First-principles data

Tm3Ir intermetallic [Pnma]
functional: r²SCAN
interband imaginary permittivity ε″ at 3 eV: 13
interband imaginary permittivity ε″ at 5 eV: 6.5

Nb5Al4 [P63/mcm]
functional: r²SCAN
interband imaginary permittivity ε″ at 0.5 eV: 64
interband imaginary permittivity ε″ at 0.75 eV: 54
interband imaginary permittivity ε″ at 1 eV: 44
interband imaginary permittivity ε″ at 1.25 eV: 37
interband imaginary permittivity ε″ at 1.5 eV: 29
interband imaginary permittivity ε″ at 2 eV: 20

YbTi2Al20 intermetallic [Fd-3m]
functional: r²SCAN
interband imaginary permittivity ε″ at 0.5 eV: 128
interband imaginary permittivity ε″ at 0.75 eV: 131
interband imaginary permittivity ε″ at 1 eV: 99
interband imaginary permittivity ε″ at 1.25 eV: 68
interband imaginary permittivity ε″ at 1.5 eV: 47
interband imaginary permittivity ε″ at 2 eV: 33

Sc4CPS2 [P2/m]
functional: r²SCAN
interband imaginary permittivity ε″ at 0.5 eV: 1.6
interband imaginary permittivity ε″ at 0.75 eV: 2.0
interband imaginary permittivity ε″ at 1 eV: 0.97
interband imaginary permittivity ε″ at 1.25 eV: 0.65
interband imaginary permittivity ε″ at 1.5 eV: 0.76
interband imaginary permittivity ε″ at 2 eV: 7.0

MgZr2 [I4/mmm]
functional: r²SCAN
interband imaginary permittivity ε″ at 0.5 eV: 53
interband imaginary permittivity ε″ at 0.75 eV: 44
interband imaginary permittivity ε″ at 1 eV: 38
interband imaginary permittivity ε″ at 1.25 eV: 32
interband imaginary permittivity ε″ at 1.5 eV: 30
interband imaginary permittivity ε″ at 2 eV: 23

La2AsS [R-3m]
functional: r²SCAN+rVV10
interband imaginary permittivity ε″ at 0.5 eV: 4.4
interband imaginary permittivity ε″ at 0.75 eV: 1.2
interband imaginary permittivity ε″ at 1 eV: 0.53
interband imaginary permittivity ε″ at 1.25 eV: 0.34
interband imaginary permittivity ε″ at 1.5 eV: 0.31
interband imaginary permittivity ε″ at 2 eV: 1.3

antimony [Pmma]
functional: r²SCAN+rVV10
interband imaginary permittivity ε″ at 0.5 eV: 119
interband imaginary permittivity ε″ at 0.75 eV: 72
interband imaginary permittivity ε″ at 1 eV: 61
interband imaginary permittivity ε″ at 1.25 eV: 59
interband imaginary permittivity ε″ at 1.5 eV: 63
interband imaginary permittivity ε″ at 2 eV: 25

Ca4InAl intermetallic [C2/c]
functional: r²SCAN
interband imaginary permittivity ε″ at 3 eV: 5.0
interband imaginary permittivity ε″ at 5 eV: 4.3

CoRu3 intermetallic [P-6m2]
functional: r²SCAN
interband imaginary permittivity ε″ at 3 eV: 29
interband imaginary permittivity ε″ at 5 eV: 7.5

calcium nickel antimonide CaNi6Sb4 [P-6m2]
functional: r²SCAN
interband imaginary permittivity ε″ at 0.5 eV: 87
interband imaginary permittivity ε″ at 0.75 eV: 44
interband imaginary permittivity ε″ at 1 eV: 29
interband imaginary permittivity ε″ at 1.25 eV: 21
interband imaginary permittivity ε″ at 1.5 eV: 18
interband imaginary permittivity ε″ at 2 eV: 13

silver gold indium selenide AgAuIn2Se4 [I-42m]
functional: r²SCAN+rVV10
interband imaginary permittivity ε″ at 0.5 eV: 3.8
interband imaginary permittivity ε″ at 0.75 eV: 3.5
interband imaginary permittivity ε″ at 1 eV: 3.4
interband imaginary permittivity ε″ at 1.25 eV: 3.5
interband imaginary permittivity ε″ at 1.5 eV: 4.3
interband imaginary permittivity ε″ at 2 eV: 5.0

YPbSn [Cmcm]
functional: r²SCAN
interband imaginary permittivity ε″ at 0.5 eV: 86
interband imaginary permittivity ε″ at 0.75 eV: 49
interband imaginary permittivity ε″ at 1 eV: 33
interband imaginary permittivity ε″ at 1.25 eV: 23
interband imaginary permittivity ε″ at 1.5 eV: 22
interband imaginary permittivity ε″ at 2 eV: 18

Nb4GaC3 [P63/mmc]
functional: r²SCAN
interband imaginary permittivity ε″ at 0.5 eV: 38
interband imaginary permittivity ε″ at 0.75 eV: 17
interband imaginary permittivity ε″ at 1 eV: 13
interband imaginary permittivity ε″ at 1.25 eV: 21
interband imaginary permittivity ε″ at 1.5 eV: 33
interband imaginary permittivity ε″ at 2 eV: 38

Ca8P5Se [I-4]
functional: r²SCAN
interband imaginary permittivity ε″ at 3 eV: 9.1
interband imaginary permittivity ε″ at 5 eV: 8.2

La2Zn2Si3 [Cmcm]
functional: r²SCAN
interband imaginary permittivity ε″ at 3 eV: 16
interband imaginary permittivity ε″ at 5 eV: 7.4

CoPt4Cu2 intermetallic [Cmmm]
functional: r²SCAN
interband imaginary permittivity ε″ at 0.5 eV: 89
interband imaginary permittivity ε″ at 0.75 eV: 80
interband imaginary permittivity ε″ at 1 eV: 61
interband imaginary permittivity ε″ at 1.25 eV: 45
interband imaginary permittivity ε″ at 1.5 eV: 35
interband imaginary permittivity ε″ at 2 eV: 24

HfPt12Sn3 [P4/mmm]
functional: r²SCAN
interband imaginary permittivity ε″ at 3 eV: 21
interband imaginary permittivity ε″ at 5 eV: 8.9

YScNi2 [P4/mmm]
functional: r²SCAN
interband imaginary permittivity ε″ at 3 eV: 11
interband imaginary permittivity ε″ at 5 eV: 10

potassium rhodium nitride K2RhN2 [P-3m1]
functional: r²SCAN
interband imaginary permittivity ε″ at 0.5 eV: 0.38
interband imaginary permittivity ε″ at 0.75 eV: 0.00
interband imaginary permittivity ε″ at 1 eV: 0.00
interband imaginary permittivity ε″ at 1.25 eV: 0.00
interband imaginary permittivity ε″ at 1.5 eV: 0.00
interband imaginary permittivity ε″ at 2 eV: 1.3

ScCu5Zn7 [Imm2]
functional: r²SCAN
interband imaginary permittivity ε″ at 3 eV: 11
interband imaginary permittivity ε″ at 5 eV: 5.9

barium lanthanum silicide Ba2La3Si7 [P-62m]
functional: r²SCAN
interband imaginary permittivity ε″ at 3 eV: 12
interband imaginary permittivity ε″ at 5 eV: 7.9

Tl2BiSbS4 [Imma]
functional: r²SCAN+rVV10
interband imaginary permittivity ε″ at 3 eV: 27
interband imaginary permittivity ε″ at 5 eV: 5.8

BaZn3Sn3 intermetallic [R-3m]
functional: r²SCAN
interband imaginary permittivity ε″ at 3 eV: 23
interband imaginary permittivity ε″ at 5 eV: 4.5

strontium zinc gallium silicide SrZnGa2Si [Imm2]
functional: r²SCAN
interband imaginary permittivity ε″ at 3 eV: 22
interband imaginary permittivity ε″ at 5 eV: 6.3

BaRu2Ga9 [P6/mmm]
functional: r²SCAN
interband imaginary permittivity ε″ at 0.5 eV: 33
interband imaginary permittivity ε″ at 0.75 eV: 16
interband imaginary permittivity ε″ at 1 eV: 19
interband imaginary permittivity ε″ at 1.25 eV: 16
interband imaginary permittivity ε″ at 1.5 eV: 22
interband imaginary permittivity ε″ at 2 eV: 27

Mg3ZrAu2 intermetallic [Pmc2_1]
functional: r²SCAN
interband imaginary permittivity ε″ at 0.5 eV: 107
interband imaginary permittivity ε″ at 0.75 eV: 69
interband imaginary permittivity ε″ at 1 eV: 53
interband imaginary permittivity ε″ at 1.25 eV: 33
interband imaginary permittivity ε″ at 1.5 eV: 25
interband imaginary permittivity ε″ at 2 eV: 20

Y6PtAs2Se3 [C2/m]
functional: r²SCAN
interband imaginary permittivity ε″ at 3 eV: 6.7
interband imaginary permittivity ε″ at 5 eV: 8.2

Mo5Pt4 intermetallic [I4/mmm]
functional: r²SCAN
interband imaginary permittivity ε″ at 0.5 eV: 174
interband imaginary permittivity ε″ at 0.75 eV: 108
interband imaginary permittivity ε″ at 1 eV: 73
interband imaginary permittivity ε″ at 1.25 eV: 49
interband imaginary permittivity ε″ at 1.5 eV: 39
interband imaginary permittivity ε″ at 2 eV: 33

Pa3Hg intermetallic [P4/mmm]
functional: r²SCAN
interband imaginary permittivity ε″ at 3 eV: 20
interband imaginary permittivity ε″ at 5 eV: 8.6

LaY3Au2 intermetallic [Pmc2_1]
functional: r²SCAN
interband imaginary permittivity ε″ at 3 eV: 9.2
interband imaginary permittivity ε″ at 5 eV: 5.7

Y6Ge2AsS3 [C2/m]
functional: r²SCAN
interband imaginary permittivity ε″ at 0.5 eV: 1.3
interband imaginary permittivity ε″ at 0.75 eV: 2.5
interband imaginary permittivity ε″ at 1 eV: 5.5
interband imaginary permittivity ε″ at 1.25 eV: 8.1
interband imaginary permittivity ε″ at 1.5 eV: 9.5
interband imaginary permittivity ε″ at 2 eV: 8.7

MgHfPd2Ga2 [P-3m1]
functional: r²SCAN
interband imaginary permittivity ε″ at 0.5 eV: 64
interband imaginary permittivity ε″ at 0.75 eV: 23
interband imaginary permittivity ε″ at 1 eV: 14
interband imaginary permittivity ε″ at 1.25 eV: 9.2
interband imaginary permittivity ε″ at 1.5 eV: 11
interband imaginary permittivity ε″ at 2 eV: 14